Calculated properties

crystal & system & functional & smallest H bond length, most stable domain-wall configuration [Å] & q_Bader(H) at the most stable domain-wall site [e] & minimum bond length at H in the domain where the defect is lowest in energy [Å] & Bader charge on H in the energetically favored domain [e] \\
\hline
H-doped 180° (010) domain wall (H on the O site) in the polar orthorhombic Pca2_1 phase of Hf₀.₅Zr₀.₅O₂ & with the tetragonal pattern reversed and the polar layers in register, which is locally Pbca, cations ordered in planes that alternate along c, charge +1, defect at (0.25, 0.25, 0.25) of the non-polar parent's cell, 4-fold O site, one defect per 53 Å² of wall & r²SCAN+rVV10 & 2.11 & -0.64 & 2.11 & -0.64 \\
H⁺ bonded to O at the 180° (112̄0) domain wall in wurtzite ZnO & the armchair inversion boundary, charge +1, one defect per 116 Å² of wall & r²SCAN+rVV10 & 0.97 & 0.55 & 0.97 & 0.53 \\